Formula; Space group; Theory; Result
CsKRe2O8; R-3m, no. 166; DFT (r2SCAN); E(VB) − E(VB−1) 0.00 eV
La2Te4O11; C2/c, no. 15; DFT (r2SCAN); bulk elastic modulus 49 GPa